{"formula": "α-cristobalite SiO2", "sg": "P41212", "case": "(001) surface, 8.6 Å film", "xc": "LDA", "surface energy per unit area [J m⁻²]": 2.28, "measured": "SiO2 (amorphous): mean surface energy = 0.259 J/m² (296 K, surface enthalpy, dried precipitated silica gel, heat of solution calorimetry)"}
{"formula": "antifluorite Mg2Pb", "case": "(111) slab, 4.0 Å film", "xc": "r²SCAN", "remark": "doubtful: it includes the strain energy of another functional's geometry", "surface energy per unit area [J m⁻²]": 0.53}
{"formula": "IrCoNiSi6", "sg": "Imm2", "case": "(100) slab, 5.7 Å film", "xc": "GGA-PBE", "remark": "doubtful: it includes the strain energy of another functional's geometry", "surface energy per unit area [J m⁻²]": 1.55}
{"formula": "LiCrPBr", "sg": "P3m1", "case": "(11-20) slab, 7.0 Å film", "xc": "GGA-PBE", "remark": "doubtful: it includes the strain energy of another functional's geometry", "surface energy per unit area [J m⁻²]": 0.49}
{"formula": "Ti2Cu", "sg": "I4/mmm", "case": "(100) slab, 4.3 Å film", "xc": "r²SCAN", "surface energy per unit area [J m⁻²]": 2.25}
{"formula": "In2AlN3", "sg": "Cmc2_1", "case": "(100) slab, 15.3 Å film", "xc": "GGA-PBEsol", "surface energy per unit area [J m⁻²]": 1.62}
{"formula": "PtNiCuAl2", "sg": "P3m1", "case": "(11-20) slab, 4.1 Å film", "xc": "GGA-PBEsol", "surface energy per unit area [J m⁻²]": 1.63}
{"formula": "Zr2AlN", "sg": "P63/mmc", "case": "(10-10) surface, 11.3 Å film", "xc": "GGA-PBE", "surface energy per unit area [J m⁻²]": 2.16}
{"formula": "RuIr", "sg": "R-3m", "case": "(11-20) surface, 6.7 Å film", "xc": "SevenNet-l3i5 (machine-learned potential)", "surface energy per unit area [J m⁻²]": 2.91}
{"formula": "AuAlS3", "sg": "Cc", "case": "(010) surface, 5.6 Å film", "xc": "PET-OMat-S (machine-learned potential)", "surface energy per unit area [J m⁻²]": 0.16}
{"formula": "GaAl4P3As2", "sg": "R3m", "case": "(11-20) slab, 7.9 Å film", "xc": "PET-OMAD-S (machine-learned potential)", "surface energy per unit area [J m⁻²]": 0.87}
{"formula": "ScCdInO4", "sg": "R3m", "case": "(11-20) slab, 3.4 Å film", "xc": "SevenNet-l3i5+D3(BJ) (machine-learned potential)", "surface energy per unit area [J m⁻²]": 1.01}
{"formula": "TiVSi4", "sg": "P2/c", "case": "(001) slab, 8.7 Å film", "xc": "MACE-MPA-0 (machine-learned potential)", "surface energy per unit area [J m⁻²]": 2.02}
{"formula": "TiMoN", "sg": "Imma", "case": "(100) slab, 8.3 Å film", "xc": "optB88-vdW", "remark": "doubtful: it includes the strain energy of another functional's geometry", "surface energy per unit area [J m⁻²]": 2.17}
{"formula": "RuCoAl2", "sg": "P4/mmm", "case": "(110) surface, 4.1 Å film", "xc": "MACE-MPA-0 (machine-learned potential)", "surface energy per unit area [J m⁻²]": 2.13}
{"formula": "HfTiN2", "sg": "P4/mmm", "case": "(110) slab, 10.9 Å film", "xc": "GGA-PBE", "remark": "doubtful: it includes the strain energy of another functional's geometry", "surface energy per unit area [J m⁻²]": 1.24}
{"formula": "MnP-type PtSi", "case": "(001) slab, 11.8 Å film", "xc": "BLYP", "remark": "doubtful: it includes the strain energy of another functional's geometry", "surface energy per unit area [J m⁻²]": 0.92}
{"formula": "rocksalt BaS", "sg": "Fm-3m", "case": "(110) slab, 9.1 Å film", "xc": "PBE+D3(BJ)", "remark": "doubtful: it includes the strain energy of another functional's geometry", "surface energy per unit area [J m⁻²]": 0.83}
{"formula": "LaTiGe2", "sg": "Cmcm", "case": "(001) surface, 8.3 Å film", "xc": "r²SCAN", "remark": "doubtful: it includes the strain energy of another functional's geometry", "surface energy per unit area [J m⁻²]": 1.38}
{"formula": "α-Li3N", "case": "(10-10) slab, 18.8 Å film", "xc": "PET-OMat-S (machine-learned potential)", "surface energy per unit area [J m⁻²]": 0.51}
{"formula": "SrSnP", "sg": "P4/nmm", "case": "(110) slab, 9.2 Å film", "xc": "r²SCAN", "surface energy per unit area [J m⁻²]": 0.42}
{"formula": "GeSiN2O", "sg": "P2_1", "case": "(001) slab, 9.6 Å film", "xc": "LDA", "remark": "doubtful: it includes the strain energy of another functional's geometry", "surface energy per unit area [J m⁻²]": 1.71}
{"formula": "AuCuAl4", "sg": "Cmme", "case": "(110) surface, 4.4 Å film", "xc": "LDA", "remark": "doubtful: it includes the strain energy of another functional's geometry", "surface energy per unit area [J m⁻²]": 1.21}
{"formula": "AlCu", "sg": "C2/m", "case": "(100) surface, 17.3 Å film", "xc": "EAM (force field)", "surface energy per unit area [J m⁻²]": 1.21}
{"formula": "In5NP3As", "sg": "Imm2", "case": "(010) slab, 8.2 Å film", "xc": "r²SCAN", "surface energy per unit area [J m⁻²]": 0.68}
{"formula": "In6AsP2Sb3", "sg": "P31m", "case": "(10-10) slab, 6.7 Å film", "xc": "MACE-MPA-0 (machine-learned potential)", "surface energy per unit area [J m⁻²]": 0.36}
{"formula": "Mn", "sg": "Fm-3m", "case": "(111) slab, 18.2 Å film", "xc": "GGA-PBEsol", "remark": "doubtful: it includes the strain energy of another functional's geometry", "surface energy per unit area [J m⁻²]": 2.93}
{"formula": "tetragonal SrHfO3", "sg": "I4/mcm", "case": "(100) slab, 11.4 Å film", "xc": "vdW-DF-C09", "remark": "doubtful: it includes the strain energy of another functional's geometry", "surface energy per unit area [J m⁻²]": 1.60}
{"formula": "InGaPAs", "sg": "R3m", "case": "(11-20) slab, 4.1 Å film", "xc": "LDA", "surface energy per unit area [J m⁻²]": 0.64}
{"formula": "tetragonal GeAs", "case": "(100) slab, 13.1 Å film", "xc": "PET-MAD-S 1.6 (machine-learned potential)", "surface energy per unit area [J m⁻²]": 0.56}
{"formula": "SrCaTi2O6", "sg": "I-42m", "case": "(100) surface, 8.2 Å film", "xc": "rigid-ion Morse (force field)", "surface energy per unit area [J m⁻²]": 1.56}
{"formula": "InGaNAs", "sg": "P3m1", "case": "(11-20) slab, 5.6 Å film", "xc": "GGA-PBEsol", "surface energy per unit area [J m⁻²]": 0.70}